Calculated properties

At the r2SCAN level, hcp Tl (-1% biaxial strain in the (0001) plane) (remark: doubtful) shows an energy relative to the unstrained cell of 1.045 meV/atom. According to LDA, HfSSe (P3m1) (-3% uniaxial strain along [0001]) has an energy relative to the unstrained cell of 4.230 meV/atom and a uniaxial stress, positive in tension of -1.829 GPa. According to Stillinger-Weber (force field), Zn8Se7Te (R3m) (-1.5% uniaxial strain along [0001]) has an energy relative to the unstrained cell of 1.325 meV/atom and a uniaxial stress, positive in tension of -1.194 GPa. At the MACE-MPA-0+D3(BJ) (machine-learned potential) level, trigonal Al2 Lu1 O6 Y1 (P$\bar{3}$m1) (+3.6% uniaxial strain along [0001], other dimensions held) shows an energy relative to the unstrained cell of 12.48 meV/atom and a uniaxial stress, positive in tension of 9.253 GPa. According to MACE-MPA-0 (machine-learned potential), Pb2ZrSnO6 (I4mm) (-0.5% biaxial strain in the (001) plane) has an energy relative to the unstrained cell of 0.498 meV/atom and a mean in-plane stress, positive in tension of -1.078 GPa. At the PBEsol+D3(BJ) level, a 2D sheet of In1 Se1 (+2% biaxial strain in its plane) shows an energy relative to the unstrained cell of 5.716 meV/atom and a mean in-plane stress, positive in tension of 1.362 N/m. At the PET-OMat-S (machine-learned potential) level, a 2D sheet of Hf2 Se8 Sn1 Zr1 (+0.5% biaxial strain in its plane) shows an energy relative to the unstrained cell of 0.469 meV/atom and a mean in-plane stress, positive in tension of 0.353 N/m. At the rigid-ion Morse (force field) level, polar orthorhombic ZrO$_{2}$ (+1% biaxial strain in the (001) plane) shows an energy relative to the unstrained cell of 4.336 meV/atom and a mean in-plane stress, positive in tension of 6.008 GPa. According to PBEsol, rhombohedral Ga1 In2 O6 Sc1 (R3) (+3.6% shear strain between [11-20] and [0001]) has an energy relative to the unstrained cell of 3.208 meV/atom and a shear stress of 2.427 GPa. According to PET-OMat-S (machine-learned potential), Cu3Se2 (P-421m) (+6.75% shear strain between [001] and [110]) has an energy relative to the unstrained cell of 6.654 meV/atom and a shear stress of 1.726 GPa. At the MACE-MPA-0 (machine-learned potential) level, orthorhombic B4 Re1 Th1 (Cmmm) (+2% biaxial strain in the (001) plane, other dimensions held) shows an energy relative to the unstrained cell of 17.08 meV/atom and a mean in-plane stress, positive in tension of 11.67 GPa. At the PBEsol level, wurtzite GaN (-0.5% biaxial strain in the (0001) plane) shows an energy relative to the unstrained cell of 0.822 meV/atom and a mean in-plane stress, positive in tension of -2.188 GPa. According to SevenNet-l3i5 (machine-learned potential), trigonal C2 Si1 W1 (P3m1) (+1.5% shear strain between [11-20] and [1-100]) has an energy relative to the unstrained cell of 0.573 meV/atom and a shear stress of 1.057 GPa. According to MACE-MPA-0 (machine-learned potential), monoclinic Li1 Nb1 O3 (C2/m) (+1.6% uniaxial strain along [100], other dimensions held) has an energy relative to the unstrained cell of 1.547 meV/atom and a uniaxial stress, positive in tension of 2.419 GPa. According to WC, zinc-blende CdTe (F-43m) (+1% uniaxial strain along [111]) has an energy relative to the unstrained cell of 0.527 meV/atom and a uniaxial stress, positive in tension of 0.515 GPa. At the PET-OMat-S (machine-learned potential) level, tetragonal perovskite SrRuO$_{3}$ (I4/mcm) (-0.75% biaxial strain in the (001) plane) shows an energy relative to the unstrained cell of 1.082 meV/atom and a mean in-plane stress, positive in tension of -1.851 GPa. At the PBE level, W2MoSi6 (C222) (+3% uniaxial strain along [100]) shows an energy relative to the unstrained cell of 12.92 meV/atom and a uniaxial stress, positive in tension of 9.827 GPa. According to MACE-MPA-0 (machine-learned potential), monoclinic Ge2 Mo1 Si4 W2 (Cm) (-1.5% uniaxial strain along [010]) has an energy relative to the unstrained cell of 3.829 meV/atom and a uniaxial stress, positive in tension of -5.782 GPa. According to MACE-MPA-0 (machine-learned potential), Ti2TaWN4 (P3m1) (-1.5% biaxial strain in the (0001) plane) has an energy relative to the unstrained cell of 10.46 meV/atom and a mean in-plane stress, positive in tension of -11.50 GPa. At the rigid-ion Morse (force field) level, monoclinic Ge3 O8 Ti1 (C2/m) (+2% biaxial strain in the (010) plane) shows an energy relative to the unstrained cell of 10.65 meV/atom and a mean in-plane stress, positive in tension of 8.396 GPa. At the PET-MAD-S 1.6+D3(BJ) (machine-learned potential) level, HfSi5N8 (Pm) (+1.2% biaxial strain in the (001) plane) shows an energy relative to the unstrained cell of 3.594 meV/atom and a mean in-plane stress, positive in tension of 4.243 GPa. According to PBE, MgCdTe2 (P-4m2) (+2.4% uniaxial strain along [001], other dimensions held) (remark: doubtful: it includes the strain energy of another functional's geometry) has an energy relative to the unstrained cell of -5.417 meV/atom. At the LDA level, rock-salt PbSe (Fm-3m) (+3% uniaxial strain along [110]) shows an energy relative to the unstrained cell of 4.491 meV/atom and a uniaxial stress, positive in tension of 1.771 GPa. According to PBE, tetragonal Br6 Cs2 Pb1 Sn1 (P4/mmm) (-2.4% biaxial strain in the (110) plane) has an energy relative to the unstrained cell of 5.081 meV/atom and a mean in-plane stress, positive in tension of -0.831 GPa. At the PBEsol level, orthorhombic Co2 Ge1 (Pnma) (+2% biaxial strain in the (010) plane) (remark: doubtful) shows an energy relative to the unstrained cell of 8.456 meV/atom. According to SevenNet-l3i5 (machine-learned potential), Hf4CN3 (Pmmm) (-2.4% uniaxial strain along [001]) has an energy relative to the unstrained cell of 6.888 meV/atom and a uniaxial stress, positive in tension of -7.753 GPa. According to rigid-ion Morse (force field), tetragonal Ba1 Ca1 O6 Ti2 (P4mm) (+3% biaxial strain in the (001) plane) (remark: doubtful) has an energy relative to the unstrained cell of 15.83 meV/atom and a mean in-plane stress, positive in tension of 6.661 GPa. According to LDA, triclinic Hf4 O7 S1 (P1) (-1% uniaxial strain along [010]) has an energy relative to the unstrained cell of 0.697 meV/atom and a uniaxial stress, positive in tension of -1.803 GPa. According to GFN1-xTB (tight binding), a 2D sheet of Mo1 S4 W1 (-1% biaxial strain in its plane) has an energy relative to the unstrained cell of 2.352 meV/atom and a mean in-plane stress, positive in tension of -1.277 N/m. At the PBE+D3(BJ) level, trigonal Pt1 S2 (P$\bar{3}$m1) (-1.5% uniaxial strain along [11-20], other dimensions held) shows an energy relative to the unstrained cell of 2.934 meV/atom and a uniaxial stress, positive in tension of -3.564 GPa. At the rigid-ion Morse (force field) level, rhombohedral Al1 O4 Sc1 Zn1 (R3m) (-3% biaxial strain in the (0001) plane, other dimensions held) shows an energy relative to the unstrained cell of 30.20 meV/atom and a mean in-plane stress, positive in tension of -16.38 GPa. According to PET-MAD-S 1.6 (machine-learned potential), tetragonal Ge1 Hf1 O8 Si1 Zr1 (I$\bar{4}$) (-2.4% uniaxial strain along [001]) has an energy relative to the unstrained cell of 5.152 meV/atom and a uniaxial stress, positive in tension of -7.031 GPa.